Relaxed structures from a DFT study of the reaction InMe3 → InMe2* + Me* (dissociative adsorption) on bare TiN(100)

They can include metastable forms and reference structures, such as a clean host or a free molecule. Learned potentials proposed many of the starting structures, and made any amorphous part.

A slab (C3H9InN52Ti52), relaxed in r2SCAN+rVV10 with the first 52 atoms held:
117
Lattice="10.77 0 0 0 10.77 0 0 0 25" pbc="T T F"
N 0 0 6
Ti 2.071 0.414 6
N 4.142 0.828 6
Ti 6.213 1.243 6
N 8.285 1.657 6
Ti 10.356 2.071 6
N 1.657 2.485 6
Ti 3.728 2.9 6
N 5.799 3.314 6
Ti 7.87 3.728 6
N 9.941 4.142 6
Ti 1.243 4.557 6
N 3.314 4.971 6
Ti 5.385 5.385 6
N 7.456 5.799 6
Ti 9.527 6.213 6
N 0.828 6.628 6
Ti 2.9 7.042 6
N 4.971 7.456 6
Ti 7.042 7.87 6
N 9.113 8.285 6
Ti 0.414 8.699 6
N 2.485 9.113 6
Ti 4.557 9.527 6
N 6.628 9.941 6
Ti 8.699 10.356 6
Ti 0 0 8.112
N 2.071 0.414 8.112
Ti 4.142 0.828 8.112
N 6.213 1.243 8.112
Ti 8.285 1.657 8.112
N 10.356 2.071 8.112
Ti 1.657 2.485 8.112
N 3.728 2.9 8.112
Ti 5.799 3.314 8.112
N 7.87 3.728 8.112
Ti 9.941 4.142 8.112
N 1.243 4.557 8.112
Ti 3.314 4.971 8.112
N 5.385 5.385 8.112
Ti 7.456 5.799 8.112
N 9.527 6.213 8.112
Ti 0.828 6.628 8.112
N 2.9 7.042 8.112
Ti 4.971 7.456 8.112
N 7.042 7.87 8.112
Ti 9.113 8.285 8.112
N 0.414 8.699 8.112
Ti 2.485 9.113 8.112
N 4.557 9.527 8.112
Ti 6.628 9.941 8.112
N 8.699 10.356 8.112
N 0.001 0.001 10.237
Ti 2.071 0.417 10.22
N 4.141 0.831 10.241
Ti 6.21 1.256 10.23
N 8.284 1.658 10.239
Ti 10.354 2.071 10.221
N 1.66 2.487 10.241
Ti 3.738 2.915 10.247
N 5.798 3.314 10.247
Ti 7.854 3.728 10.232
N 9.941 4.142 10.241
Ti 1.257 4.559 10.229
N 3.315 4.971 10.247
N 7.453 5.797 10.241
Ti 9.525 6.212 10.227
N 0.829 6.628 10.239
Ti 2.906 7.03 10.234
N 4.972 7.453 10.241
Ti 7.04 7.864 10.22
N 9.113 8.285 10.237
Ti 0.416 8.701 10.222
N 2.487 9.111 10.24
Ti 4.557 9.524 10.226
N 6.627 9.943 10.239
Ti 8.7 10.356 10.222
Ti 5.376 5.372 10.27
Ti 4.134 0.815 12.235
Ti 8.299 1.654 12.233
Ti 1.655 2.473 12.234
Ti 9.947 4.138 12.233
Ti 7.496 5.813 12.238
Ti 0.813 6.636 12.235
Ti 4.974 7.5 12.238
Ti 9.114 8.295 12.232
Ti 2.479 9.112 12.234
Ti 6.634 9.95 12.231
Ti 0.001 10.769 12.233
Ti 5.813 3.268 12.288
Ti 3.264 4.972 12.288
N 2.068 0.412 12.387
N 6.219 1.229 12.373
N 10.357 2.068 12.388
N 3.721 2.888 12.388
N 7.882 3.727 12.374
N 1.228 4.554 12.373
N 5.392 5.397 12.445
N 9.527 6.218 12.396
N 2.893 7.052 12.375
N 7.047 7.878 12.361
N 0.413 8.703 12.387
N 4.557 9.528 12.397
N 8.703 10.356 12.387
H 5.942 2.332 14.503
H 2.352 4.709 14.504
In 5.243 5.176 14.765
C 6.145 3.197 15.143
C 3.068 5.236 15.143
H 7.428 6.87 15.164
H 5.959 7.848 15.158
H 7.226 3.288 15.255
H 2.729 6.266 15.254
C 6.384 6.897 15.486
H 5.713 2.933 16.113
H 2.996 4.736 16.114
H 6.365 6.876 16.578

A slab (C3H9InN52Ti52), relaxed in r2SCAN+rVV10 with the first 52 atoms held:
117
Lattice="10.77 0 0 0 10.77 0 0 0 25" pbc="T T F"
N 0 0 6
Ti 2.071 0.414 6
N 4.142 0.828 6
Ti 6.213 1.243 6
N 8.285 1.657 6
Ti 10.356 2.071 6
N 1.657 2.485 6
Ti 3.728 2.9 6
N 5.799 3.314 6
Ti 7.87 3.728 6
N 9.941 4.142 6
Ti 1.243 4.557 6
N 3.314 4.971 6
Ti 5.385 5.385 6
N 7.456 5.799 6
Ti 9.527 6.213 6
N 0.828 6.628 6
Ti 2.9 7.042 6
N 4.971 7.456 6
Ti 7.042 7.87 6
N 9.113 8.285 6
Ti 0.414 8.699 6
N 2.485 9.113 6
Ti 4.557 9.527 6
N 6.628 9.941 6
Ti 8.699 10.356 6
Ti 0 0 8.112
N 2.071 0.414 8.112
Ti 4.142 0.828 8.112
N 6.213 1.243 8.112
Ti 8.285 1.657 8.112
N 10.356 2.071 8.112
Ti 1.657 2.485 8.112
N 3.728 2.9 8.112
Ti 5.799 3.314 8.112
N 7.87 3.728 8.112
Ti 9.941 4.142 8.112
N 1.243 4.557 8.112
Ti 3.314 4.971 8.112
N 5.385 5.385 8.112
Ti 7.456 5.799 8.112
N 9.527 6.213 8.112
Ti 0.828 6.628 8.112
N 2.9 7.042 8.112
Ti 4.971 7.456 8.112
N 7.042 7.87 8.112
Ti 9.113 8.285 8.112
N 0.414 8.699 8.112
Ti 2.485 9.113 8.112
N 4.557 9.527 8.112
Ti 6.628 9.941 8.112
N 8.699 10.356 8.112
N 0 0.001 10.243
Ti 2.069 0.422 10.232
N 4.142 0.829 10.238
Ti 6.213 1.241 10.221
N 8.287 1.657 10.238
Ti 10.362 2.087 10.238
N 1.654 2.487 10.244
Ti 3.716 2.899 10.224
N 5.799 3.314 10.239
Ti 7.883 3.73 10.225
N 9.939 4.144 10.246
N 3.309 4.969 10.24
Ti 5.382 5.385 10.224
N 7.458 5.8 10.238
Ti 9.54 6.204 10.242
N 0.829 6.625 10.246
Ti 2.892 7.037 10.228
N 4.971 7.456 10.238
Ti 7.046 7.873 10.22
N 9.115 8.283 10.242
Ti 0.415 8.689 10.23
N 2.485 9.114 10.239
Ti 4.558 9.527 10.222
N 6.629 9.941 10.237
Ti 8.699 10.357 10.221
Ti 1.228 4.554 10.273
Ti 4.155 0.829 12.234
Ti 8.28 1.644 12.231
Ti 5.808 3.309 12.23
Ti 3.356 4.973 12.233
Ti 7.44 5.808 12.231
Ti 4.971 7.464 12.232
Ti 9.107 8.284 12.237
Ti 2.493 9.129 12.233
Ti 6.629 9.94 12.234
Ti 10.764 10.76 12.236
Ti 1.673 2.446 12.262
Ti 9.883 4.133 12.288
Ti 0.834 6.673 12.267
N 2.077 0.411 12.393
N 6.214 1.24 12.388
N 10.352 2.058 12.374
N 3.738 2.899 12.366
N 7.855 3.723 12.364
N 1.249 4.559 12.448
N 5.385 5.387 12.394
N 9.517 6.221 12.383
N 2.912 7.048 12.369
N 7.041 7.873 12.387
N 0.415 8.704 12.392
N 4.561 9.528 12.387
N 8.697 10.354 12.388
H 1.629 7.27 14.603
H 2.042 1.921 14.73
H 8.755 4.584 14.737
In 0.911 4.51 14.76
H 9.298 2.892 14.882
C 9.555 3.932 15.085
C 2.212 2.836 15.313
H 3.273 3.077 15.258
C 1.164 6.609 15.341
H 0.194 7.022 15.619
H 9.582 4.047 16.176
H 1.819 6.637 16.215
H 1.958 2.581 16.345

A slab (C3H9InN52Ti52), relaxed in r2SCAN+rVV10 with the first 52 atoms held:
117
Lattice="10.77 0 0 0 10.77 0 0 0 25" pbc="T T F"
N 0 0 6
Ti 2.071 0.414 6
N 4.142 0.828 6
Ti 6.214 1.243 6
N 8.285 1.657 6
Ti 10.356 2.071 6
N 1.657 2.485 6
Ti 3.728 2.9 6
N 5.799 3.314 6
Ti 7.87 3.728 6
N 9.942 4.142 6
Ti 1.243 4.557 6
N 3.314 4.971 6
Ti 5.385 5.385 6
N 7.456 5.799 6
Ti 9.527 6.214 6
N 0.828 6.628 6
Ti 2.9 7.042 6
N 4.971 7.456 6
Ti 7.042 7.87 6
N 9.113 8.285 6
Ti 0.414 8.699 6
N 2.485 9.113 6
Ti 4.557 9.527 6
N 6.628 9.942 6
Ti 8.699 10.356 6
Ti 0 0 8.112
N 2.071 0.414 8.112
Ti 4.142 0.828 8.112
N 6.214 1.243 8.112
Ti 8.285 1.657 8.112
N 10.356 2.071 8.112
Ti 1.657 2.485 8.112
N 3.728 2.9 8.112
Ti 5.799 3.314 8.112
N 7.87 3.728 8.112
Ti 9.942 4.142 8.112
N 1.243 4.557 8.112
Ti 3.314 4.971 8.112
N 5.385 5.385 8.112
Ti 7.456 5.799 8.112
N 9.527 6.214 8.112
Ti 0.828 6.628 8.112
N 2.9 7.042 8.112
Ti 4.971 7.456 8.112
N 7.042 7.87 8.112
Ti 9.113 8.285 8.112
N 0.414 8.699 8.112
Ti 2.485 9.113 8.112
N 4.557 9.527 8.112
Ti 6.628 9.942 8.112
N 8.699 10.356 8.112
N 0 0.001 10.237
Ti 2.069 0.417 10.22
N 4.142 0.83 10.239
Ti 6.211 1.258 10.225
N 8.285 1.659 10.238
Ti 10.354 2.072 10.22
N 1.659 2.488 10.241
Ti 3.739 2.909 10.24
N 5.798 3.314 10.247
Ti 7.854 3.736 10.244
N 9.939 4.142 10.243
Ti 1.249 4.558 10.23
N 3.316 4.971 10.244
N 7.455 5.797 10.245
Ti 9.518 6.211 10.232
N 0.826 6.628 10.239
Ti 2.905 7.036 10.222
N 4.973 7.453 10.239
Ti 7.043 7.856 10.226
N 9.113 8.284 10.238
Ti 0.414 8.7 10.222
N 2.485 9.113 10.237
Ti 4.557 9.525 10.224
N 6.628 9.942 10.239
Ti 8.7 10.354 10.22
Ti 5.391 5.372 10.27
Ti 0.002 0 12.233
Ti 4.133 0.813 12.233
Ti 8.301 1.653 12.23
Ti 1.658 2.479 12.235
Ti 9.951 4.136 12.237
Ti 0.817 6.635 12.234
Ti 4.962 7.499 12.231
Ti 9.115 8.298 12.233
Ti 2.477 9.114 12.23
Ti 6.633 9.947 12.229
Ti 5.806 3.259 12.292
Ti 3.268 4.978 12.256
Ti 7.496 5.815 12.272
N 2.068 0.413 12.387
N 6.218 1.224 12.361
N 10.358 2.069 12.387
N 3.719 2.891 12.38
N 7.882 3.722 12.387
N 1.239 4.558 12.395
N 5.378 5.393 12.441
N 9.533 6.219 12.388
N 2.893 7.052 12.362
N 7.042 7.881 12.369
N 0.414 8.703 12.388
N 4.554 9.527 12.394
N 8.702 10.357 12.388
H 6.236 2.274 14.463
H 8.176 6.065 14.618
In 5.47 5.139 14.757
H 2.658 5.232 14.809
C 5.678 2.961 15.103
C 7.295 6.257 15.244
H 3.28 6.828 15.245
H 4.688 2.534 15.274
H 7.128 7.334 15.268
C 3.453 5.758 15.351
H 6.225 2.968 16.052
H 7.576 5.919 16.245
H 3.342 5.481 16.402

A slab (C3H9InN52Ti52), relaxed in r2SCAN+rVV10 with the first 52 atoms held:
117
Lattice="10.77 0 0 0 10.77 0 0 0 25" pbc="T T F"
N 0 0 6
Ti 2.071 0.414 6
N 4.142 0.828 6
Ti 6.213 1.243 6
N 8.285 1.657 6
Ti 10.356 2.071 6
N 1.657 2.485 6
Ti 3.728 2.9 6
N 5.799 3.314 6
Ti 7.87 3.728 6
N 9.941 4.142 6
Ti 1.243 4.557 6
N 3.314 4.971 6
Ti 5.385 5.385 6
N 7.456 5.799 6
Ti 9.527 6.213 6
N 0.828 6.628 6
Ti 2.9 7.042 6
N 4.971 7.456 6
Ti 7.042 7.87 6
N 9.113 8.285 6
Ti 0.414 8.699 6
N 2.485 9.113 6
Ti 4.557 9.527 6
N 6.628 9.941 6
Ti 8.699 10.356 6
Ti 0 0 8.112
N 2.071 0.414 8.112
Ti 4.142 0.828 8.112
N 6.213 1.243 8.112
Ti 8.285 1.657 8.112
N 10.356 2.071 8.112
Ti 1.657 2.485 8.112
N 3.728 2.9 8.112
Ti 5.799 3.314 8.112
N 7.87 3.728 8.112
Ti 9.941 4.142 8.112
N 1.243 4.557 8.112
Ti 3.314 4.971 8.112
N 5.385 5.385 8.112
Ti 7.456 5.799 8.112
N 9.527 6.213 8.112
Ti 0.828 6.628 8.112
N 2.9 7.042 8.112
Ti 4.971 7.456 8.112
N 7.042 7.87 8.112
Ti 9.113 8.285 8.112
N 0.414 8.699 8.112
Ti 2.485 9.113 8.112
N 4.557 9.527 8.112
Ti 6.628 9.941 8.112
N 8.699 10.356 8.112
N 10.768 0.002 10.241
Ti 2.07 0.412 10.229
N 4.143 0.829 10.238
Ti 6.215 1.25 10.225
N 8.285 1.658 10.245
Ti 10.348 2.094 10.227
N 1.653 2.486 10.239
Ti 3.723 2.901 10.226
N 5.805 3.318 10.245
Ti 7.898 3.76 10.241
Ti 1.203 4.552 10.227
N 3.31 4.971 10.24
Ti 5.41 5.39 10.231
N 7.458 5.801 10.239
N 0.822 6.625 10.247
Ti 2.899 7.041 10.222
N 4.979 7.457 10.245
Ti 7.079 7.855 10.245
Ti 0.381 8.685 10.228
N 2.48 9.109 10.241
Ti 4.564 9.526 10.225
N 6.632 9.939 10.244
Ti 8.705 10.328 10.224
N 9.938 4.148 10.255
Ti 9.505 6.21 10.26
N 9.114 8.278 10.256
Ti 4.143 0.827 12.234
Ti 8.284 1.666 12.232
Ti 1.657 2.485 12.234
Ti 5.79 3.309 12.237
Ti 3.319 4.973 12.227
Ti 0.832 6.628 12.24
Ti 4.96 7.458 12.237
Ti 2.49 9.115 12.23
Ti 6.631 9.943 12.236
Ti 0.002 10.762 12.23
Ti 7.436 5.795 12.343
N 2.071 0.412 12.387
N 6.212 1.243 12.388
N 10.358 2.058 12.357
N 3.726 2.899 12.389
N 7.865 3.709 12.365
N 1.256 4.558 12.358
N 5.364 5.381 12.366
N 9.546 6.217 12.361
N 2.899 7.042 12.388
N 7.03 7.887 12.365
N 0.429 8.702 12.361
N 4.556 9.529 12.39
N 8.696 10.368 12.355
Ti 9.949 4.132 12.495
Ti 9.117 8.294 12.495
C 10.11 4.043 14.69
C 9.227 8.452 14.693
H 0.187 3.374 14.897
H 9.754 9.398 14.879
In 7.891 5.902 15.108
H 9.259 3.589 15.221
H 10.374 4.979 15.203
H 9.829 7.7 15.225
H 8.268 8.558 15.223
C 8.376 6.022 17.236
H 9.452 6.14 17.372
H 8.056 5.113 17.747
H 7.87 6.879 17.686

A slab (C3H9InN52Ti52), relaxed in r2SCAN+rVV10 with the first 52 atoms held:
117
Lattice="10.77 0 0 0 10.77 0 0 0 25" pbc="T T F"
N 0 0 6
Ti 2.071 0.414 6
N 4.142 0.828 6
Ti 6.213 1.243 6
N 8.285 1.657 6
Ti 10.356 2.071 6
N 1.657 2.485 6
Ti 3.728 2.9 6
N 5.799 3.314 6
Ti 7.87 3.728 6
N 9.941 4.142 6
Ti 1.243 4.557 6
N 3.314 4.971 6
Ti 5.385 5.385 6
N 7.456 5.799 6
Ti 9.527 6.213 6
N 0.828 6.628 6
Ti 2.9 7.042 6
N 4.971 7.456 6
Ti 7.042 7.87 6
N 9.113 8.285 6
Ti 0.414 8.699 6
N 2.485 9.113 6
Ti 4.557 9.527 6
N 6.628 9.941 6
Ti 8.699 10.356 6
Ti 0 0 8.112
N 2.071 0.414 8.112
Ti 4.142 0.828 8.112
N 6.213 1.243 8.112
Ti 8.285 1.657 8.112
N 10.356 2.071 8.112
Ti 1.657 2.485 8.112
N 3.728 2.9 8.112
Ti 5.799 3.314 8.112
N 7.87 3.728 8.112
Ti 9.941 4.142 8.112
N 1.243 4.557 8.112
Ti 3.314 4.971 8.112
N 5.385 5.385 8.112
Ti 7.456 5.799 8.112
N 9.527 6.213 8.112
Ti 0.828 6.628 8.112
N 2.9 7.042 8.112
Ti 4.971 7.456 8.112
N 7.042 7.87 8.112
Ti 9.113 8.285 8.112
N 0.414 8.699 8.112
Ti 2.485 9.113 8.112
N 4.557 9.527 8.112
Ti 6.628 9.941 8.112
N 8.699 10.356 8.112
N 10.768 0.002 10.241
Ti 2.07 0.411 10.229
N 4.143 0.829 10.238
Ti 6.216 1.251 10.225
N 8.285 1.658 10.245
Ti 10.348 2.094 10.227
N 1.653 2.486 10.239
Ti 3.723 2.901 10.226
N 5.806 3.318 10.245
Ti 7.899 3.76 10.242
Ti 1.202 4.552 10.227
N 3.31 4.971 10.24
Ti 5.41 5.39 10.231
N 7.457 5.801 10.238
N 0.822 6.625 10.247
Ti 2.9 7.041 10.222
N 4.979 7.457 10.245
Ti 7.079 7.855 10.245
Ti 0.381 8.684 10.227
N 2.48 9.109 10.241
Ti 4.564 9.526 10.225
N 6.632 9.939 10.243
Ti 8.705 10.328 10.224
N 9.938 4.148 10.255
Ti 9.505 6.21 10.26
N 9.114 8.278 10.256
Ti 4.143 0.827 12.234
Ti 8.284 1.665 12.232
Ti 1.658 2.485 12.233
Ti 5.79 3.309 12.237
Ti 3.319 4.973 12.227
Ti 0.832 6.628 12.24
Ti 4.96 7.458 12.237
Ti 2.49 9.115 12.23
Ti 6.631 9.943 12.236
Ti 0.002 10.763 12.23
Ti 7.436 5.795 12.341
N 2.071 0.412 12.387
N 6.212 1.243 12.388
N 10.358 2.058 12.357
N 3.726 2.899 12.389
N 7.865 3.709 12.365
N 1.256 4.558 12.358
N 5.365 5.381 12.366
N 9.546 6.218 12.361
N 2.9 7.042 12.389
N 7.03 7.888 12.365
N 0.43 8.702 12.36
N 4.556 9.529 12.389
N 8.696 10.368 12.355
Ti 9.949 4.131 12.494
Ti 9.117 8.295 12.495
C 10.11 4.04 14.691
C 9.231 8.452 14.693
H 0.185 3.369 14.895
H 9.761 9.396 14.879
In 7.897 5.901 15.104
H 9.259 3.587 15.221
H 10.377 4.975 15.207
H 9.834 7.698 15.222
H 8.274 8.56 15.226
C 8.376 6.01 17.234
H 9.448 6.154 17.372
H 8.079 5.086 17.734
H 7.847 6.847 17.694

A slab (C3H9InN52Ti52), relaxed in r2SCAN+rVV10 with the first 52 atoms held:
117
Lattice="10.77 0 0 0 10.77 0 0 0 25" pbc="T T F"
N 0 0 6
Ti 2.071 0.414 6
N 4.142 0.828 6
Ti 6.213 1.243 6
N 8.285 1.657 6
Ti 10.356 2.071 6
N 1.657 2.485 6
Ti 3.728 2.9 6
N 5.799 3.314 6
Ti 7.87 3.728 6
N 9.941 4.142 6
Ti 1.243 4.557 6
N 3.314 4.971 6
Ti 5.385 5.385 6
N 7.456 5.799 6
Ti 9.527 6.213 6
N 0.828 6.628 6
Ti 2.9 7.042 6
N 4.971 7.456 6
Ti 7.042 7.87 6
N 9.113 8.285 6
Ti 0.414 8.699 6
N 2.485 9.113 6
Ti 4.557 9.527 6
N 6.628 9.941 6
Ti 8.699 10.356 6
Ti 0 0 8.112
N 2.071 0.414 8.112
Ti 4.142 0.828 8.112
N 6.213 1.243 8.112
Ti 8.285 1.657 8.112
N 10.356 2.071 8.112
Ti 1.657 2.485 8.112
N 3.728 2.9 8.112
Ti 5.799 3.314 8.112
N 7.87 3.728 8.112
Ti 9.941 4.142 8.112
N 1.243 4.557 8.112
Ti 3.314 4.971 8.112
N 5.385 5.385 8.112
Ti 7.456 5.799 8.112
N 9.527 6.213 8.112
Ti 0.828 6.628 8.112
N 2.9 7.042 8.112
Ti 4.971 7.456 8.112
N 7.042 7.87 8.112
Ti 9.113 8.285 8.112
N 0.414 8.699 8.112
Ti 2.485 9.113 8.112
N 4.557 9.527 8.112
Ti 6.628 9.941 8.112
N 8.699 10.356 8.112
N 10.767 0.006 10.247
Ti 2.057 0.448 10.227
N 4.144 0.831 10.242
Ti 6.236 1.251 10.227
Ti 3.7 2.894 10.225
N 5.8 3.313 10.245
Ti 7.902 3.7 10.242
N 9.943 4.141 10.239
Ti 1.227 4.519 10.245
N 3.311 4.966 10.243
Ti 5.393 5.383 10.225
N 7.461 5.793 10.245
Ti 9.532 6.189 10.231
N 0.829 6.619 10.245
Ti 2.899 7.034 10.225
N 4.971 7.455 10.238
Ti 7.044 7.876 10.226
N 9.113 8.289 10.24
Ti 0.413 8.699 10.222
N 2.482 9.119 10.241
Ti 4.554 9.529 10.229
N 6.628 9.945 10.239
Ti 8.694 10.396 10.227
N 8.29 1.66 10.255
Ti 10.352 2.094 10.26
N 1.65 2.484 10.255
Ti 4.135 0.826 12.23
Ti 5.808 3.315 12.232
Ti 3.315 4.967 12.236
Ti 7.452 5.809 12.237
Ti 0.83 6.639 12.237
Ti 4.969 7.455 12.234
Ti 9.115 8.279 12.227
Ti 2.487 9.108 12.23
Ti 6.627 9.941 12.233
Ti 0.001 10.767 12.24
Ti 9.936 4.162 12.345
N 2.075 0.399 12.36
N 6.2 1.24 12.356
N 10.359 2.053 12.36
N 3.739 2.902 12.358
N 7.851 3.733 12.365
N 1.26 4.568 12.364
N 5.385 5.386 12.389
N 9.523 6.234 12.366
N 2.902 7.042 12.389
N 7.042 7.873 12.389
N 0.414 8.699 12.388
N 4.555 9.527 12.387
N 8.7 10.343 12.358
Ti 8.275 1.65 12.495
Ti 1.669 2.481 12.494
C 8.166 1.499 14.693
C 1.796 2.362 14.689
H 7.516 0.634 14.879
H 2.727 1.826 14.918
In 10.008 3.732 15.12
H 9.092 1.26 15.239
H 1.012 1.766 15.181
H 7.672 2.339 15.205
H 1.885 3.321 15.222
C 10.079 3.274 17.256
H 10.551 2.304 17.421
H 9.068 3.247 17.668
H 10.656 4.038 17.781

A slab (C3H9InN52Ti52), relaxed in r2SCAN+rVV10 with the first 52 atoms held:
117
Lattice="10.77 0 0 0 10.77 0 0 0 25" pbc="T T F"
N 0 0 6
Ti 2.071 0.414 6
N 4.142 0.828 6
Ti 6.214 1.243 6
N 8.285 1.657 6
Ti 10.356 2.071 6
N 1.657 2.485 6
Ti 3.728 2.9 6
N 5.799 3.314 6
Ti 7.87 3.728 6
N 9.942 4.142 6
Ti 1.243 4.557 6
N 3.314 4.971 6
Ti 5.385 5.385 6
N 7.456 5.799 6
Ti 9.527 6.214 6
N 0.828 6.628 6
Ti 2.9 7.042 6
N 4.971 7.456 6
Ti 7.042 7.87 6
N 9.113 8.285 6
Ti 0.414 8.699 6
N 2.485 9.113 6
Ti 4.557 9.527 6
N 6.628 9.942 6
Ti 8.699 10.356 6
Ti 0 0 8.112
N 2.071 0.414 8.112
Ti 4.142 0.828 8.112
N 6.214 1.243 8.112
Ti 8.285 1.657 8.112
N 10.356 2.071 8.112
Ti 1.657 2.485 8.112
N 3.728 2.9 8.112
Ti 5.799 3.314 8.112
N 7.87 3.728 8.112
Ti 9.942 4.142 8.112
N 1.243 4.557 8.112
Ti 3.314 4.971 8.112
N 5.385 5.385 8.112
Ti 7.456 5.799 8.112
N 9.527 6.214 8.112
Ti 0.828 6.628 8.112
N 2.9 7.042 8.112
Ti 4.971 7.456 8.112
N 7.042 7.87 8.112
Ti 9.113 8.285 8.112
N 0.414 8.699 8.112
Ti 2.485 9.113 8.112
N 4.557 9.527 8.112
Ti 6.628 9.942 8.112
N 8.699 10.356 8.112
N 10.768 0.004 10.245
Ti 2.062 0.446 10.222
N 4.142 0.828 10.24
Ti 6.218 1.248 10.231
Ti 10.377 2.09 10.244
N 1.656 2.485 10.244
Ti 3.692 2.892 10.218
N 5.798 3.313 10.248
Ti 7.897 3.728 10.25
Ti 1.242 4.523 10.218
N 3.315 4.968 10.239
Ti 5.396 5.383 10.231
Ti 9.527 6.195 10.232
N 0.83 6.622 10.246
Ti 2.9 7.037 10.223
N 4.971 7.454 10.239
Ti 7.044 7.864 10.233
N 9.114 8.286 10.241
Ti 0.416 8.701 10.222
N 2.483 9.119 10.24
Ti 4.555 9.527 10.225
N 6.627 9.942 10.24
Ti 8.695 10.375 10.234
N 8.292 1.663 10.258
N 9.942 4.141 10.257
N 7.461 5.797 10.25
Ti 0.003 0.002 12.239
Ti 4.144 0.824 12.234
Ti 5.78 3.314 12.233
Ti 3.307 4.97 12.234
Ti 0.831 6.648 12.238
Ti 4.962 7.455 12.237
Ti 9.118 8.288 12.234
Ti 2.487 9.105 12.231
Ti 6.624 9.934 12.238
Ti 8.261 1.629 12.298
N 10.371 2.06 12.349
N 7.842 3.725 12.341
Ti 10.014 4.16 12.33
Ti 7.439 5.823 12.278
N 2.074 0.401 12.354
N 6.202 1.238 12.369
N 3.738 2.901 12.358
N 1.252 4.564 12.371
N 5.375 5.384 12.363
N 9.536 6.235 12.355
N 2.9 7.042 12.388
N 7.039 7.874 12.39
N 0.418 8.7 12.387
N 4.552 9.526 12.386
N 8.701 10.351 12.386
Ti 1.675 2.465 12.547
H 8.191 0.903 14.576
C 1.769 2.385 14.686
In 8.547 3.845 14.682
H 6.985 6.299 14.683
H 2.609 1.779 15.045
H 0.843 1.96 15.087
H 1.873 3.393 15.102
H 6.733 1.688 15.215
C 7.82 1.76 15.158
H 5.963 4.957 15.236
C 6.979 5.356 15.247
H 8.233 1.596 16.158
H 7.231 5.64 16.273
